HfVB2 (Pmn2_1) was studied in PET-OMAD-S (machine-learned potential), where its volume per atom equals 10.8 Å³/atom.

β-Zn2V2O7 (C2/m) (-3.6% uniaxial strain along [100], other dimensions held) was studied in LDA, where its E_strain equals 10.64 meV/atom and its uniaxial normal stress (compression negative) equals -8.745 GPa.